Computed values

At the HSE06 on r2SCAN geometries level, an O atom (bonded to 3 In and 1 Zn at 2.03 to 2.30 Å) in amorphous 3:1:1 indium-gallium-zinc oxide (defect-free, quenched sample 7) (remark: such values missed their lab check; a learned potential made the glass) shows a ¹⁷O QCC (C_Q) of 3.54 MHz.

According to optB88-vdW on rev-vdW-DF2 geometries, an ordered monolayer of the amine C8H19N (R-NH2 → RNH2*, R = octyl) on clean MgO(100) (4.55 molecules per nm², 2 per cell) (remark: this kind of calculation missed its lab check; such changes were mostly too negative) has a ΔΦ (vacuum level shift, no band bending) of -1.54 eV.

At the TASK level, interstitial C near the interface of amorphous Al2O3 on amorphous InGaZn4O7 (2.0 Å into the amorphous Al2O3 from interface 2, bonded to 1 Al + 2 O at charge +2, bonded to 2 Al + 1 O at charge 0) (remark: one site in one model; shallow levels aren't counted; includes a wider rearrangement of the stack) shows a Fermi-level-independent charge state in the band gap of amorphous InGaZn$_{4}$O$_{7}$ of 2 e.

At the rev-vdW-DF2 level, MoO$_{2}$Br$_{2}$ adsorbed on the silicon-terminated (112) face of tetragonal MoSi$_{2}$ already covered with 5.6 iodine atoms per square nanometer (1.24 nm² cell) (remark: the surface itself rearranges; the layer rearranges into a higher form than its reference, and a lower one may exist; the search may have missed a lower arrangement of the layer) shows a net atoms-in-molecules (AIM) charge of the adsorbate of -2.42 e, a ΔΦ$_{ads}$ of -0.09 eV and a highest harmonic wavenumber of the adsorbate of 621 1/cm.

According to harmonic transition-state theory on optB88-vdW//rev-vdW-DF2, the reaction Ti(CH3)2Cp2* → Ti(CH3)Cp2* + CH3* on Si-terminated C54-TiSi2(111) precovered with 13.2 H per nm² (1.82 nm² cell) (remark: the same calculation in rev-vdW-DF2 missed its lab check on clean surfaces' barriers; the layer has a lower arrangement that the search missed; the surface itself rearranges; counts from the reactant's rearranged layer; the top may be too high, as its layer is in a higher form than the reactant's; the search may have missed a lower arrangement of the layer; may include a further rebuilding of the surface; any barrier to entering the layer is left out; only an estimate, as no saddle converged; may be too fast, as any rise to the separated fragments isn't counted) has a base-10 logarithm of the reaction probability per incident gas molecule at 300 °C, if not blocked by the layer of -7.0.

At the r2SCAN+rVV10 level, SiMe4 adsorbed on hydroxylated monoclinic HfO2(001), with 7.6 bridging OH per nm² (coverage 0.95 per nm², intact) shows an E$_{def}$(surface) of 0.02 eV, a molecular deformation energy on adsorption of 0.01 eV, an interaction term of the adsorption energy, with adsorbate and surface in their deformed geometries of -0.56 eV and a nonlocal dispersion contribution to the adsorption energy of -0.34 eV.

At the r2SCAN+rVV10 level, the reaction Zr* + 2 Al(C2H5)3(g) → [2 Al in Zr's place, with 2 C2H5 adsorbed]* + Zr(C2H5)4(g) at a top Zr atom (originally bonded to 6 O) on clean monoclinic ZrO$_{2}$($\bar{1}$11) surface (1.33 nm² cell) (remark: not checked against measurements; a state may be metastable) shows a calculated reaction energy of the conversion reaction of -0.82 eV.

At the r2SCAN+rVV10 level, wurtzite AlN with Mg on 25% of the cation sites and Hf on 25% of the cation sites, with the dopants filling whole columns along c (stress-free, Al24Mg12Hf12N48 cell) shows an average volume per cation of 23.68 Å³, a lattice parameter ratio c/a of 1.491 and an average internal parameter u of 0.4068.

According to ωB97X-D3(BJ), the homogeneous gas-phase protolytic reaction between RuCl4 and HBr producing RuBrCl3 and HCl has a length of the newly formed H–Cl bond in the second product of 1.28 Å and a Mayer bond order of the new H-Cl bond in the second product of 0.99.

At the DD-PBE0 on HSE06 geometries level, S on C's site next to vanadium (V, which isn't a vacancy) on Si's site in 4H-SiC (P63mc) (4H polytype, charge 0, spin 3/2, on the quasi-cubic site of C and the quasi-cubic site of Si, about Cs symmetry, nucleus: V with 4 C at 2.02 to 2.49 Å and 1 S at 2.30 Å, part of the defect and with the most spin) (remark: transition-metal guests' couplings missed their lab check; the orbital term is left out, and may be large) shows a Fermi contact contribution to the ⁵¹V hyperfine coupling of -68.2 MHz and a dipolar ⁵¹V hyperfine coupling T (A∥ = a$_{iso}$ + 2T) of -7.42 MHz.

At the r2SCAN+rVV10 level, the band of the symmetric Si-C stretch of CH3 bonded to Mo and Si (one mode per cell) at the reacting site after the step SiMe3(NMe2) → SiMe3* + NMe2* on bare Mo(110) (1.1 nm² cell) (remark: such values missed their lab check in r2SCAN+rVV10; the product may have lower forms) shows a wave number (harmonic) of 591 1/cm and a harmonic vibrational frequency upon H-to-D isotopic substitution of 555 1/cm.

According to HSE06 hybrid DFT, a C vacancy near the interface of SiO2 on 4H-SiC(11-20) (2.3 Å into the 4H-SiC from interface 1, at a site bonded to 4 Si) (remark: one site in one model; the carrier is trapped on other atoms nearby; involves a charge that breaks a bond of the interface's own; this method missed its lab check) has a +1/0 trap level above the valence band edge of amorphous SiO$_{2}$ of 3.70 eV, a separation between the amorphous SiO$_{2}$ conduction-band edge and the +1/0 trap level, E$_{C}$ − E$_{t}$ of 3.77 eV, an E(0/-1) − E$_{V}$ in terms of the 4H-SiC valence band edge of 2.34 eV, a 0/-1 defect level measured down from the conduction-band bottom of 4H-SiC of 0.80 eV, a 0/-1 trap level above the valence band edge of amorphous SiO$_{2}$ of 4.73 eV and a separation between the amorphous SiO$_{2}$ conduction-band edge and the 0/-1 trap level, E$_{C}$ − E$_{t}$ of 2.74 eV.

At the HSE06 hybrid DFT level, a La dopant on a Ca site (LaCa) in CaF$_{2}$ (Fm$\bar{3}$m, cubic) (net spin 0 μB at charge -1 and 1 μB at charge -2) (remark: a lower electronic state was found; such values missed their lab check) shows a Franck–Condon relaxation energy in charge state -1 after a vertical transition from charge state -2 of 1.15 eV, a Huang–Rhys factor on the q = -1 potential energy surface, starting from the q = -2 structure of 25, an effective mode energy in charge state -1, one-dimensional -1/-2 configuration coordinate of 38 meV, a Franck–Condon relaxation energy in charge state -2 after a vertical transition from charge state -1 of 1.11 eV, a Huang–Rhys factor on the q = -2 potential energy surface, starting from the q = -1 structure of 24 and an effective mode energy in charge state -2, one-dimensional -1/-2 configuration coordinate of 38 meV.

At the GGA-PBEsol level, a single Ru adatom on two layers of pseudomorphic Rh on Cu(111) (remark: the same calculation in r2SCAN+rVV10 missed its lab check on metal adatoms; a lower site may have been missed; the adatom is metastable, as it's lower once it enters or rearranges the surface; the adatom is partly embedded, or the surface buckles under it; probably depends on the cell's size; functionals disagree on its spin; the added element's arrangement is assumed) shows an energy of adsorption from the free atom (negative for stable adsorption) of -6.239 eV.

According to HSE06-D3(BJ)//r2SCAN+rVV10, the reaction Cu* + 2 Cl* + 2 PF3(g) → Cu vacancy + CuCl2(PF3)2(g) at a top Cu atom (originally bonded to 4 Cl) on (001) facet of CuCl$_{2}$ (1.67 nm² cell) (remark: not checked against measurements; a lower magnetic state may exist; its electronic state is in doubt) has a ΔE$_{overall}$ per atom removed of 2.56 eV.

At the r2SCAN meta-GGA level, a Ga atom (bonded to 5 O; 3.96 Å from the defect) at an O vacancy holding one H (charge -1; as H on metal; the missing O was bonded to 2 In, 1 Ga and 1 Zn; nearest metals In at 1.7 Å, Zn at 2.2 Å, Ga at 2.3 Å, In at 3.1 Å and Ga at 3.4 Å) in amorphous 2:3:1 indium-gallium-zinc oxide (remark: such values missed their lab check; a learned potential made the glass; it may ionize in a larger cell; metals trap two of the electrons, and in HSE06 such forms are almost never as stable as charge +1) shows a ⁷¹Ga quadrupolar coupling constant C_Q of -9.9 MHz and an electric field gradient asymmetry parameter of 0.31.

According to rev-vdW-DF2, the reaction Al(CH3)2Cl* + ZrI4* → Al(CH3)2ClI* + ZrI3* on Al-terminated D023-ZrAl3(110) (remark: this method puts whole depositions too far uphill) has a reaction energy relative to isolated adsorbed species, without coadsorbate interactions of 0.66 eV.

According to ωB97X-D3(BJ), the gas-phase formation of TiCl$_{3}$I and CH$_{4}$ from Ti(CH$_{3}$)Cl$_{3}$ and HI by protonolysis has a r(Ti–I) for the bond formed in the first product of 2.50 Å, a first-product Mayer bond order for the newly created Ti–I bond of 1.30, a Ti Hirshfeld charge (first product) of 0.36 e, a length of the newly formed H–C bond in the second product of 1.10 Å and a Mayer bond order of the new H-C bond in the second product of 1.00.

According to PBEsol at r2SCAN's lattice, the Si–Cu complex (SiZn–CuZn) in ZnO (charge +1, C1 symmetry, local vibrational mode: the 3rd highest of 6) (remark: its lab check passed, but had no case like this) has a wave number within the harmonic approximation of 783 1/cm.

According to harmonic transition-state theory on rev-vdW-DF2, the reaction Ni(tmeda)Cl2* + AlH2* → Ni(tmeda)Cl* + AlH2Cl* on Al-terminated NiAl(100) (tmeda: tetramethylethylenediamine) (remark: this method missed its lab check on barriers; the barrier may be too low, as DFT didn't follow the whole path; the barrier may be far too high, as the path may not begin at the reactant's lowest pose) has a log10 k$_{fwd}$ (s⁻¹ per site, unit coverages) at 200 °C of 4.8, a log10 k$_{fwd}$ (s⁻¹ per site, unit coverages) at 300 °C of 6.4, a log10 k$_{fwd}$ (s⁻¹ per site, unit coverages) at 400 °C of 7.5 and a base-10 logarithm of the per-site reverse rate constant in s⁻¹ at 300 °C and unit coverages of 5.5.

According to HSE06 on r2SCAN geometries, an O atom (bonded to 3 In; 3.64 Å from the defect) at an O vacancy (charge 0; the missing O was bonded to 2 In and 1 Ga; nearest metals In at 1.7 Å, In at 1.9 Å, Ga at 2.0 Å, In at 3.6 Å and In at 3.8 Å) in amorphous In-Ga oxide (In:Ga = 2:1) (remark: such values missed their lab check; a learned potential made the glass) has a ¹⁷O QCC (C_Q) of 5.37 MHz.

At the r2SCAN+rVV10 level, the band of the rock of CH2 bonded to C and Zn (one mode per cell) at the reacting site after the step ZnEt2 → ZnEt* + Et* on clean Rh(111) (1.0 nm² cell) (remark: the product may have lower forms) shows a band composition (share of the assigned motion) of 63 %.

According to PBEsol + Landauer transport, W substituting for Al at the Σ5 (310)[001] symmetric tilt grain boundary in θ-CuAl2 (1.1 solute atoms per nm²) (remark: the same calculation in r2SCAN missed its lab check on pure metals' clean boundaries; may include another fault beside the boundary; may not be converged) has a solute-induced increase in specific grain boundary resistance of 0.282 fΩ m², an ASR (area-specific resistance) of 0.729 fΩ m², a R̄ of 41.1 % and a G/A (Landauer) of 0.5636 ×10¹⁵ S/m².

At the ωB97M-V/SMD//B3LYP-D4 with 12 explicit outer waters level, the aqueous-phase deprotonation step [NbO(C$_{2}$H$_{3}$O$_{2}$)(OH)$_{2}$(H$_{2}$O)$_{2}$] → [NbO(C$_{2}$H$_{3}$O$_{2}$)(OH)$_{3}$(H$_{2}$O)]⁻ + H⁺ (ligand, in any protonation state: acetate) (remark: this method missed its lab check; the method's mean absolute error on like measurements is 1.6 log units) shows an acidity constant pK_a at 25 °C of 4.3 and a standard Gibbs free energy of reaction at 25 °C of 24.5 kJ/mol.